Calculated properties

| Formula | Symmetry | Case | Theory | Result |
|---|---|---|---|---|
| Mg6GaSn | P4/mmm | 119Sn Mössbauer spectrum | DFT (r2SCAN) | isomer shift against CaSnO3 or SnO2 (Sn) 2.05 mm/s; quadrupole splitting (Sn) -0.26 mm/s; field gradient Vzz (Sn) 3.13 ×10²¹ V/m²; field gradient's asymmetry (Sn) 0.00 |
| Pt-Zn-Sn compound Pt2Zn3Sn2 | P63/mmc | tin-119 Mössbauer spectra | DFT (r2SCAN) | isomer shift against CaSnO3 or SnO2 (Sn) 1.78 mm/s; quadrupole splitting (Sn) 0.15 mm/s; field gradient Vzz (Sn) -1.80 ×10²¹ V/m²; field gradient's asymmetry (Sn) 0.00 |
| TlI-type SnS | - | tin-119 Mössbauer spectra | r²SCAN+rVV10 | isomer shift against CaSnO3 or SnO2 (Sn) 3.43 mm/s; quadrupole splitting (Sn) 1.39 mm/s; field gradient Vzz (Sn) -16.8 ×10²¹ V/m²; field gradient's asymmetry (Sn) 0.08 |
| rubidium strontium tin selenide (RbSrSnSe3) | Cmcm | tin-119 Mössbauer spectra | r²SCAN+rVV10 | isomer shift against CaSnO3 or SnO2 (Sn) 2.28 mm/s; quadrupole splitting (Sn) -1.06 mm/s; field gradient Vzz (Sn) 12.4 ×10²¹ V/m²; field gradient's asymmetry (Sn) 0.43 |
| lanthanum gallium tin oxide (La4GaSnO) | Cmcm | tin-119 Mössbauer spectra | DFT (r2SCAN) | isomer shift against CaSnO3 or SnO2 (Sn) 1.83 mm/s; quadrupole splitting (Sn) 0.58 mm/s; field gradient Vzz (Sn) -6.19 ×10²¹ V/m²; field gradient's asymmetry (Sn) 0.93 |
| Pd-Ga-Sn compound Pd8Ga2Sn | Immm | tin-119 Mössbauer spectra | DFT (r2SCAN) | isomer shift against CaSnO3 or SnO2 (Sn) 1.49 mm/s; quadrupole splitting (Sn) 0.33 mm/s; field gradient Vzz (Sn) -3.94 ×10²¹ V/m²; field gradient's asymmetry (Sn) 0.04 |
| gallium neptunium tin bromide (GaNpSn2Br8) | P2/m | tin-119 Mössbauer spectra | DFT (r2SCAN) | isomer shift against CaSnO3 or SnO2 (Sn) 4.19 mm/s; quadrupole splitting (Sn) 0.31 mm/s; field gradient Vzz (Sn) -3.77 ×10²¹ V/m²; field gradient's asymmetry (Sn) 0.22 |
| Ag-Al-Sn compound Ag8AlSn2 | P-1 | tin-119 Mössbauer spectra | DFT (r2SCAN) | isomer shift against CaSnO3 or SnO2 (Sn) 2.14 mm/s; quadrupole splitting (Sn) -0.10 mm/s |
| sodium magnesium tin sulfide (Na2MgSn2S6) | C2/m | tin-119 Mössbauer spectra | DFT (r2SCAN) | isomer shift against CaSnO3 or SnO2 (Sn) 1.05 mm/s; quadrupole splitting (Sn) -0.28 mm/s; field gradient Vzz (Sn) 3.40 ×10²¹ V/m²; field gradient's asymmetry (Sn) 0.07 |
| strontium calcium tin oxide (SrCa2SnO) | P4/mmm | tin-119 Mössbauer spectra | DFT (r2SCAN) | isomer shift against CaSnO3 or SnO2 (Sn) 1.69 mm/s; quadrupole splitting (Sn) -0.51 mm/s; field gradient Vzz (Sn) 6.12 ×10²¹ V/m²; field gradient's asymmetry (Sn) 0.00 |
| titanium tin sulfide (Ti4SnS8) | R-3m | tin-119 Mössbauer spectra | DFT (r2SCAN) | isomer shift against CaSnO3 or SnO2 (Sn) 3.72 mm/s; quadrupole splitting (Sn) 0.35 mm/s; field gradient Vzz (Sn) -4.24 ×10²¹ V/m²; field gradient's asymmetry (Sn) 0.00 |
| plutonium tin iodide (PuSn2I6) | C2/m | tin-119 Mössbauer spectra | r²SCAN+rVV10 | isomer shift against CaSnO3 or SnO2 (Sn) 4.04 mm/s; quadrupole splitting (Sn) 0.13 mm/s; field gradient Vzz (Sn) -1.53 ×10²¹ V/m²; field gradient's asymmetry (Sn) 0.55 |